Computed values

Calculations on the reaction MoCl4* + H2 → MoHCl3* + HCl on model SiOCH surface (methylated a-SiO2, 2.8 Si-CH3 and 1.4 OH per nm²) bearing O-MoCl4* formed from O-H* and MoCl5 with release of HCl (1.45 nm² cell, gas at 10 Pa) with transition-state theory on HSE06-D3(BJ)//r2SCAN+rVV10 (remark: not checked against measurements; from a constrained structure, not a true saddle; one patch of a glass that a learned potential made; the reference surface relaxed to a lower form; the slab may have a lower form; with estimated vibrations) yield a log10 of the net rate per site in s⁻¹ at 150 °C, for this reaction in the absence of competing ones of -3.3, a log10 of the net rate per site in s⁻¹ at 250 °C, for this reaction in the absence of competing ones of -1.9, a log10 of the net rate per site in s⁻¹ at 350 °C, for this reaction in the absence of competing ones of -1.0 and a log10 of the net rate per site in s⁻¹ at 450 °C, for this reaction in the absence of competing ones of -0.3.